{"formula": "beta-CrPO₄", "xc": "Boltzmann equation in r²SCAN+U", "share of the lattice thermal conductivity that is tunnelling between modes at 300 K by the Boltzmann equation in r2SCAN+U [%]": 0.70, "mean width of the phonons, as a share of their frequency, in r2SCAN+U at 300 K [%]": 0.7}
{"formula": "ZnCu₂O₄", "sg": "I4₁/amd, #141", "xc": "Boltzmann equation in r²SCAN+U", "share of the lattice thermal conductivity that is tunnelling between modes at 300 K by the Boltzmann equation in r2SCAN+U [%]": 2.11, "ratio of the best direction's lattice thermal conductivity to the worst's at 300 K by the Boltzmann equation in r2SCAN+U": 4.60, "lattice thermal conductivity in its worst direction at 300 K by the Boltzmann equation in r2SCAN+U [W/(m K)]": 7.15, "mean width of the phonons, as a share of their frequency, at 300 K by the Boltzmann equation in r2SCAN+U [%]": 1.18, "mean lattice thermal conductivity in r2SCAN+U at 300 K [W/(m K)]": 24.3}
{"formula": "Ni2GeO4", "sg": "Fd-3m", "xc": "Boltzmann equation in r²SCAN+U", "share of the lattice thermal conductivity that is tunnelling between modes at 300 K by the Boltzmann equation in r2SCAN+U [%]": 1.00, "mean width of the phonons, as a share of their frequency, at 300 K by the Boltzmann equation in r2SCAN+U [%]": 0.90}
{"formula": "NbMnLaCaO₆", "sg": "Pc, #7", "xc": "Boltzmann equation in r²SCAN+U", "share of the lattice thermal conductivity that is tunnelling between modes at 300 K by the Boltzmann equation in r2SCAN+U [%]": 24.75, "mean width of the phonons, as a share of their frequency, at 300 K by the Boltzmann equation in r2SCAN+U [%]": 3.89}
{"formula": "Cu₂Zn₃As₄O₁₆", "sg": "P1, #1", "xc": "Boltzmann equation in r²SCAN+U", "share of the lattice thermal conductivity that is tunnelling between modes at 300 K by the Boltzmann equation in r2SCAN+U [%]": 29.06, "ratio of the best direction's lattice thermal conductivity to the worst's at 300 K by the Boltzmann equation in r2SCAN+U": 2.24, "lattice thermal conductivity in its worst direction at 300 K by the Boltzmann equation in r2SCAN+U [W/(m K)]": 1.00, "mean width of the phonons, as a share of their frequency, at 300 K by the Boltzmann equation in r2SCAN+U [%]": 3.98, "mean lattice thermal conductivity at 300 K by the Boltzmann equation in r2SCAN+U [W/(m K)]": 1.58}
{"formula": "Cu2Mg(PO4)2", "sg": "P1", "xc": "Boltzmann equation in r²SCAN+U", "share of the lattice thermal conductivity that is tunnelling between modes at 300 K by the Boltzmann equation in r2SCAN+U [%]": 5.00, "mean width of the phonons, as a share of their frequency, at 300 K by the Boltzmann equation in r2SCAN+U [%]": 1.80}
{"formula": "CuSr₂TeO₆", "sg": "I4/m, #87", "xc": "Boltzmann equation in r²SCAN+U", "share of the lattice thermal conductivity that is tunnelling between modes at 300 K by the Boltzmann equation in r2SCAN+U [%]": 12.68, "mean width of the phonons, as a share of their frequency, at 300 K by the Boltzmann equation in r2SCAN+U [%]": 4.02}
{"formula": "CoCu₂SiO₅", "sg": "C2/m, #12", "xc": "Boltzmann equation in r²SCAN+U", "share of the lattice thermal conductivity that is tunnelling between modes at 300 K by the Boltzmann equation in r2SCAN+U [%]": 12.65, "mean width of the phonons, as a share of their frequency, at 300 K by the Boltzmann equation in r2SCAN+U [%]": 3.97}
{"formula": "double perovskite MoMnBa₂O₆", "sg": "Fm3̄m, #225", "xc": "Boltzmann equation in r²SCAN+U", "share of the lattice thermal conductivity that is tunnelling between modes at 300 K by the Boltzmann equation in r2SCAN+U [%]": 9.94, "mean width of the phonons, as a share of their frequency, at 300 K by the Boltzmann equation in r2SCAN+U [%]": 2.89}
{"formula": "Mo₂CaO₄", "sg": "Fd3̄m, #227", "xc": "Boltzmann equation in r²SCAN+U+rVV10", "share of the lattice thermal conductivity that is tunnelling between modes at 300 K by the Boltzmann equation in r2SCAN+U [%]": 4.00, "mean width of the phonons, as a share of their frequency, at 300 K by the Boltzmann equation in r2SCAN+U [%]": 0.90}
{"formula": "NaCaMnTiSi2O8F", "sg": "P21/c", "xc": "Boltzmann equation in r²SCAN+U", "share of the lattice thermal conductivity that is tunnelling between modes at 300 K by the Boltzmann equation in r2SCAN+U [%]": 41.00, "mean width of the phonons, as a share of their frequency, in r2SCAN+U at 300 K [%]": 5.3}
{"formula": "AlNi₃Li₂O₆", "sg": "C2, #5", "xc": "Boltzmann equation in r²SCAN+U", "share of the lattice thermal conductivity that is tunnelling between modes at 300 K by the Boltzmann equation in r2SCAN+U [%]": 5.00, "mean width of the phonons, as a share of their frequency, in r2SCAN+U at 300 K [%]": 1.8}
{"formula": "CuPO₄", "sg": "C2/c, #15", "xc": "Boltzmann equation in r²SCAN+U", "share of the lattice thermal conductivity that is tunnelling between modes at 300 K by the Boltzmann equation in r2SCAN+U [%]": 1.90, "ratio of the best direction's lattice thermal conductivity to the worst's at 300 K by the Boltzmann equation in r2SCAN+U": 2.49, "lattice thermal conductivity in its worst direction at 300 K by the Boltzmann equation in r2SCAN+U [W/(m K)]": 8.46, "mean width of the phonons, as a share of their frequency, in r2SCAN+U at 300 K [%]": 1.2, "mean lattice thermal conductivity in r2SCAN+U at 300 K [W/(m K)]": 14.22}
{"formula": "CoCu₂B₂O₆", "sg": "P2₁/c, #14", "xc": "Boltzmann equation in r²SCAN+U", "share of the lattice thermal conductivity that is tunnelling between modes at 300 K by the Boltzmann equation in r2SCAN+U [%]": 13.94, "mean width of the phonons, as a share of their frequency, at 300 K by the Boltzmann equation in r2SCAN+U [%]": 2.17}
{"formula": "V₆Cu₁₁O₂₆", "sg": "P1̄, #2", "xc": "Boltzmann equation in r²SCAN+U", "share of the lattice thermal conductivity that is tunnelling between modes at 300 K by the Boltzmann equation in r2SCAN+U [%]": 33.00, "mean width of the phonons, as a share of their frequency, in r2SCAN+U at 300 K [%]": 3.9}
{"formula": "V₂Ti₃O₉", "sg": "C2/c, #15", "xc": "Boltzmann equation in r²SCAN+U", "share of the lattice thermal conductivity that is tunnelling between modes at 300 K by the Boltzmann equation in r2SCAN+U [%]": 14.56, "mean width of the phonons, as a share of their frequency, in r2SCAN+U at 300 K [%]": 2.4}
{"formula": "Ni₄Bi₃LaO₁₂", "sg": "P1, #1", "xc": "Boltzmann equation in r²SCAN+U", "share of the lattice thermal conductivity that is tunnelling between modes at 300 K by the Boltzmann equation in r2SCAN+U [%]": 20.35, "mean width of the phonons, as a share of their frequency, at 300 K by the Boltzmann equation in r2SCAN+U [%]": 2.81}
{"formula": "Mn(IO3)2", "sg": "P21", "xc": "Boltzmann equation in r²SCAN+U", "share of the lattice thermal conductivity that is tunnelling between modes at 300 K by the Boltzmann equation in r2SCAN+U [%]": 13.91, "mean width of the phonons, as a share of their frequency, in r2SCAN+U at 300 K [%]": 2.7}
{"formula": "CrTiSbO6", "sg": "P42nm", "xc": "Boltzmann equation in r²SCAN+U", "share of the lattice thermal conductivity that is tunnelling between modes at 300 K by the Boltzmann equation in r2SCAN+U [%]": 2.11, "mean width of the phonons, as a share of their frequency, in r2SCAN+U at 300 K [%]": 1.0}
{"formula": "Fe₇Si₄O₁₆", "sg": "P2₁/c, #14", "xc": "Boltzmann equation in r²SCAN+U", "share of the lattice thermal conductivity that is tunnelling between modes at 300 K by the Boltzmann equation in r2SCAN+U [%]": 15.59, "mean width of the phonons, as a share of their frequency, at 300 K by the Boltzmann equation in r2SCAN+U [%]": 2.16}
{"formula": "Mg3MnO4", "sg": "I4/mmm", "xc": "Boltzmann equation in r²SCAN+U", "share of the lattice thermal conductivity that is tunnelling between modes at 300 K by the Boltzmann equation in r2SCAN+U [%]": 2.74, "mean width of the phonons, as a share of their frequency, at 300 K by the Boltzmann equation in r2SCAN+U [%]": 1.37}
{"formula": "NiK₂O₂", "sg": "I4/mmm, #139", "xc": "Boltzmann equation in r²SCAN+U", "share of the lattice thermal conductivity that is tunnelling between modes at 300 K by the Boltzmann equation in r2SCAN+U [%]": 4.98, "mean width of the phonons, as a share of their frequency, at 300 K by the Boltzmann equation in r2SCAN+U [%]": 3.86}
{"formula": "pseudobrookite Ti₂CoO₅", "xc": "Boltzmann equation in r²SCAN+U", "share of the lattice thermal conductivity that is tunnelling between modes at 300 K by the Boltzmann equation in r2SCAN+U [%]": 8.00, "mean width of the phonons, as a share of their frequency, at 300 K by the Boltzmann equation in r2SCAN+U [%]": 3.00}
{"formula": "NiBi₂O₆", "sg": "P4₂/mnm, #136", "xc": "Boltzmann equation in r²SCAN+U", "share of the lattice thermal conductivity that is tunnelling between modes at 300 K by the Boltzmann equation in r2SCAN+U [%]": 2.53, "mean width of the phonons, as a share of their frequency, at 300 K by the Boltzmann equation in r2SCAN+U [%]": 1.33}
{"formula": "Ruddlesden–Popper Mn₂Ca₃O₇", "sg": "Cmc2₁, #36", "xc": "Boltzmann equation in r²SCAN+U", "share of the lattice thermal conductivity that is tunnelling between modes at 300 K by the Boltzmann equation in r2SCAN+U [%]": 15.86, "mean width of the phonons, as a share of their frequency, at 300 K by the Boltzmann equation in r2SCAN+U [%]": 2.32}
{"formula": "Mn₃OF₅", "sg": "C2/m, #12", "xc": "Boltzmann equation in r²SCAN+U", "share of the lattice thermal conductivity that is tunnelling between modes at 300 K by the Boltzmann equation in r2SCAN+U [%]": 13.61, "mean width of the phonons, as a share of their frequency, in r2SCAN+U at 300 K [%]": 2.9}
{"formula": "SnFeLaCaO₆", "sg": "Pc, #7", "xc": "Boltzmann equation in r²SCAN+U", "share of the lattice thermal conductivity that is tunnelling between modes at 300 K by the Boltzmann equation in r2SCAN+U [%]": 14.36, "mean width of the phonons, as a share of their frequency, at 300 K by the Boltzmann equation in r2SCAN+U [%]": 2.61}
{"formula": "BaLaSmCuO5", "sg": "Cmmm", "xc": "Boltzmann equation in r²SCAN+U", "share of the lattice thermal conductivity that is tunnelling between modes at 300 K by the Boltzmann equation in r2SCAN+U [%]": 16.16, "mean width of the phonons, as a share of their frequency, at 300 K by the Boltzmann equation in r2SCAN+U [%]": 3.05}
{"formula": "SrZnMnP₂O₈", "sg": "P1̄, #2", "xc": "Boltzmann equation in r²SCAN+U", "share of the lattice thermal conductivity that is tunnelling between modes at 300 K by the Boltzmann equation in r2SCAN+U [%]": 17.00, "mean width of the phonons, as a share of their frequency, at 300 K by the Boltzmann equation in r2SCAN+U [%]": 3.00}
{"formula": "Nd4Cu2O7", "sg": "C2/m", "xc": "Boltzmann equation in r²SCAN+U", "share of the lattice thermal conductivity that is tunnelling between modes at 300 K by the Boltzmann equation in r2SCAN+U [%]": 18.38, "ratio of the best direction's lattice thermal conductivity to the worst's at 300 K by the Boltzmann equation in r2SCAN+U": 2.33, "lattice thermal conductivity in its worst direction at 300 K by the Boltzmann equation in r2SCAN+U [W/(m K)]": 1.42, "mean width of the phonons, as a share of their frequency, at 300 K by the Boltzmann equation in r2SCAN+U [%]": 6.24, "mean lattice thermal conductivity in r2SCAN+U at 300 K [W/(m K)]": 2.54}
{"formula": "V₆CdCu₉Rb₂O₂₆", "sg": "Pm, #6", "xc": "Boltzmann equation in r²SCAN+U", "share of the lattice thermal conductivity that is tunnelling between modes at 300 K by the Boltzmann equation in r2SCAN+U [%]": 58.54, "mean width of the phonons, as a share of their frequency, in r2SCAN+U at 300 K [%]": 7.8}
{"formula": "CoP₂O₆", "sg": "C2/c, #15", "xc": "Boltzmann equation in r²SCAN+U", "share of the lattice thermal conductivity that is tunnelling between modes at 300 K by the Boltzmann equation in r2SCAN+U [%]": 31.22, "mean width of the phonons, as a share of their frequency, at 300 K by the Boltzmann equation in r2SCAN+U [%]": 4.30}